Relaxed structures from a DFT study of these cases:
- cleavage on the (311) plane of RuAl (Pm-3m)
- the (311) surface of RuAl (Pm-3m); cut between atomic planes 0.45 Å apart, with Ru outermost on one side and Al on the other

They can include metastable forms, forms that only their symmetry keeps from distorting, and reference structures, such as a clean host or a free molecule. Many lattices were held, and may come from another functional. Learned potentials proposed many of the starting structures, and made any amorphous part.

A slab (18 Al and 18 Ru atoms), relaxed in r2SCAN with the first 10 atoms held:
36
Lattice="4.2157 0 0 2.1079 6.991 0 0 0 28.2" pbc="T T F"
Ru 2.108 0.636 12.092
Al 2.108 3.178 12.542
Ru 2.108 5.72 12.991
Al 4.216 1.271 13.44
Ru 4.216 3.813 13.89
Al 4.216 6.355 14.339
Ru 2.108 1.907 14.789
Al 2.108 4.449 15.238
Ru 0 0 15.687
Al 4.216 2.542 16.137
Al 4.216 2.693 6.431
Ru 4.216 5.153 6.792
Al 2.108 0.685 7.264
Ru 2.108 3.248 7.531
Al 2.108 5.729 8.106
Ru 4.216 1.265 8.462
Al 4.216 3.845 8.968
Ru 4.216 6.374 9.433
Al 2.108 1.926 9.817
Ru 2.108 4.443 10.321
Al 4.216 0.006 10.752
Ru 4.216 2.544 11.183
Al 4.216 5.089 11.656
Ru 4.216 5.091 16.605
Al 2.108 0.615 17.022
Ru 2.108 3.202 17.445
Al 2.108 5.685 17.99
Ru 4.216 1.233 18.382
Al 4.216 3.796 18.825
Ru 4.216 6.337 19.34
Al 2.108 1.901 19.475
Ru 2.108 4.316 20.332
Al 2.108 6.817 20.603
Ru 4.216 2.308 21.106
Al 4.216 4.938 21.401
Ru 2.108 1.257 21.72

A slab (18 Al and 18 Ru atoms), relaxed in r2SCAN with the first 10 atoms held:
36
Lattice="4.2157 0 0 2.1079 6.991 0 0 0 29.1" pbc="T T F"
Al 2.108 3.178 12.542
Ru 2.108 5.72 12.991
Al 4.216 1.271 13.44
Ru 4.216 3.813 13.89
Al 4.216 6.355 14.339
Ru 2.108 1.907 14.789
Al 2.108 4.449 15.238
Ru 0 0 15.687
Al 4.216 2.542 16.137
Ru 4.216 5.084 16.586
Al 4.216 2.793 6.467
Al 2.108 0.774 7.329
Ru 2.108 3.22 7.582
Al 2.108 5.725 8.109
Ru 4.216 1.251 8.447
Al 4.216 3.841 8.999
Ru 4.216 6.372 9.37
Al 2.108 1.934 9.86
Ru 2.108 4.463 10.294
Al 4.216 0.004 10.743
Ru 4.216 2.534 11.197
Al 4.216 5.085 11.637
Ru 2.108 0.636 12.1
Al 2.108 0.627 17.04
Ru 2.108 3.169 17.465
Al 2.108 5.683 17.952
Ru 4.216 1.252 18.416
Al 4.216 3.81 18.769
Ru 4.216 6.309 19.292
Al 2.108 1.849 19.648
Ru 2.108 4.279 20.263
Al 2.108 6.79 20.561
Ru 4.216 2.561 21.125
Al 4.216 5.086 21.459
Ru 2.108 0.655 21.914
Ru 4.216 0.971 22.867

A slab (18 Al and 18 Ru atoms, net moment 1.1 μB), relaxed in r2SCAN with the first 10 atoms held:
36
Lattice="4.2157 0 0 2.1079 6.991 0 0 0 28.2" pbc="T T F"
Ru 2.108 0.636 12.092
Al 2.108 3.178 12.542
Ru 2.108 5.72 12.991
Al 4.216 1.271 13.44
Ru 4.216 3.813 13.89
Al 4.216 6.355 14.339
Ru 2.108 1.907 14.789
Al 2.108 4.449 15.238
Ru 0 0 15.687
Al 4.216 2.542 16.137
Al 4.216 2.711 6.426
Ru 4.216 5.177 6.819
Al 2.108 0.717 7.249
Ru 2.108 3.263 7.527
Al 2.108 5.738 8.127
Ru 4.216 1.275 8.458
Al 4.216 3.833 8.986
Ru 4.216 6.374 9.413
Al 2.108 1.932 9.819
Ru 2.108 4.449 10.324
Al 4.216 0.011 10.752
Ru 4.216 2.543 11.189
Al 4.216 5.092 11.653
Ru 4.216 5.091 16.606
Al 2.108 0.615 17.02
Ru 2.108 3.202 17.445
Al 2.108 5.684 17.99
Ru 4.216 1.232 18.382
Al 4.216 3.794 18.826
Ru 4.216 6.336 19.341
Al 2.108 1.898 19.474
Ru 2.108 4.316 20.331
Al 2.108 6.817 20.604
Ru 4.216 2.308 21.106
Al 4.216 4.935 21.4
Ru 2.108 1.259 21.721
